According to HSE06 at r²SCAN's lattice, a substitutional platinum atom adjacent to a substitutional carbon atom in c-elemental silicon (charge 0, C3v symmetry) has a mean C–Si distance over 3 neighbors of the defect C atom in a 64-site cell with one k-point of 1.967 Å.
At the PBEsol at r²SCAN's lattice level, oxygen on the nitrogen site adjacent to carbon replacing nitrogen in disilicon dinitride oxide (Cmc2_1, no. 36) (charge +1, C1 symmetry) shows an average C–Si bond length over 3 bonds to the defect C of 1.804 Å and an average O–Si bond length over 3 bonds to the defect O of 1.784 Å.